DFT results

PBEsol predicts that the neutral point defect Ge_Sn (site 1 of 2) in ordered Sn0.75Ge0.25O2 (space group Immm, No. 71) (24-atom host supercell, chemical potentials taken from the elemental phases) has a defect formation energy of 0.46 eV.
r2SCAN predicts that Ca4Cu (space group P-1, No. 2) has a density of states within about 0.4 eV of the Fermi level of 0.897 states/eV per atom.
HSE06 gives a (110) film of MoO2 (about 10 Å thick) a calculated band gap of 0.00 eV.
HISS predicts that the point defect Hg_Au in Ca4AuBi3 (space group P4/mmm, No. 123) (1/4 substitution) has a density of states within about 0.4 eV of the Fermi level of 0.246 states/eV per atom.
r2SCAN+rVV10 gives the point defect Te_Se (site 2 of 3) in ordered InSe0.5S0.5 (space group P3m1, No. 156) (1/9 substitution) a substitution energy of 0.61 eV.
PBEsol gives Ba4InO (space group I4_1/a, No. 88) a calculated band gap of 0.00 eV.
mTASK gives the point defect Hf_Al in aluminium antimonide (AlSb) (space group F-43m, No. 216) (1/27 substitution) a net spin moment of the cell of 0.975 μB and a largest spin moment on one atom of 0.722 μB.
r2SCAN+SOC gives YZr5Zn6 (space group Immm) (remark: doubtful: it includes the strain energy of another functional's geometry) an energy of formation of -0.31 eV/atom.
PBEsol gives Ge substituting for In in MgTiPdIn (space group P4mm) (1 in 8) a density of states within about 0.4 eV of the Fermi level of 0.780 states/eV per atom.
vdW-DF3-opt1 predicts that the point defect Be_Hg in zincblende mercuric selenide (1/16 substitution) has a substitution energy of -1.05 eV.
PBEsol+DMFT gives Fe5Co4Ge (space group C2/m) a largest lasting moment of a d shell in the paramagnet of 2.465 μB and a largest instantaneous moment of a d shell of 2.709 μB.
PBEsol predicts that a thin film exposing the (111) face of Pd2Ni6N (~8 Å thick, indexed on the ordered crystal's axes, outermost Ni replaced by V) has a work function of 4.96 eV.
LDA predicts that a BaAgF6(010) slab (space group C2/m, No. 12) (3.8 Å thick film) (remark: doubtful) has a work function of 7.48 eV.
PET-OMat-S (machine-learned potential) predicts that La2CuPd5Al (space group Cm, No. 8) has a volume of 19.1 Å³/atom.
HSE06 gives the neutral point defect V_Se in YTlSeTe (space group P-6m2, No. 187) (cell size N_atoms = 32) a calculated widest gap near the Fermi level of 0.607 eV and a calculated gap between filled and empty levels of 0.583 eV.
r2SCAN gives a neutral F vacancy in RaCdSbF (space group P4/nmm) (32-atom cell, from the pure elements) a defect formation energy of 6.18 eV.
vdW-DF2 gives the point defect Sc_Nb in NbW6Mo (space group P4/mmm, No. 123) (1/4 substitution) a density of states within about 0.4 eV of the Fermi level of 0.447 states/eV per atom.
HSE06 predicts that NbMo3W2CN5 (space group Pm, No. 6) has a density of states within about 0.4 eV of the Fermi level of 0.335 states/eV per atom and an energy of mixing from NbW5CN5 and NbMo5CN5 in the Pm structure of -14.53 meV/atom.
r2SCAN+rVV10 gives the point defect Ru_Rh (next to 12 Rh) in TaRh7 (space group Fm-3m, No. 225) (1/28 substitution) (remark: doubtful: it includes the strain energy of another functional's geometry) a substitution energy of -0.13 eV.
r2SCAN gives a Fe5Si(010) slab (space group Cmmm, No. 65) (11.8 Å thick film) (remark: doubtful) a work function of 4.93 eV.
r2SCAN predicts that Cu substituting for Au in HfAuN (space group R-3m) (1 in 8) has a lattice constant a of 3.539 Å, a lattice constant c of 26.80 Å, a mean distance from the doped site to its 15 nearest neighbours of 3.236 Å and a change in volume per atom of -1.030 %.
rVV10 predicts that SnPo (space group F-43m) has a density of states within about 0.2 eV of the Fermi level of 0.366 states/eV per atom and a mean Fermi velocity of 4.428 10⁵ m/s.
r2SCAN gives Sc5Rh4Sn (space group P4/mmm) a calculated band gap of 0.00 eV.
PET-OMat-S (machine-learned potential) predicts that NbMo3Ir6Co6 (space group Imm2, No. 44) has an energy of formation of -0.25 eV/atom.